| Compound | System | Functional | Remark | Log10 of the reaction probability per collision from the gas (300 °C, if the layer doesn't block it) |
|---|---|---|---|---|
| the reaction MoF6* → MoF5* + F* on Mo(110) precovered with 10.7 F per nm² | 1.12 nm² cell | harmonic transition-state theory on r2SCAN+rVV10//rev-vdW-DF2 | the same calculation in rev-vdW-DF2 missed its lab check on clean surfaces' barriers; the layer has a lower arrangement that the search missed; the layer rearranges into a higher form than its reference, and a lower one may exist; any barrier to entering the layer is left out; DFT didn't follow the whole path; may be too fast, as any rise to the separated fragments isn't counted | 0.0 |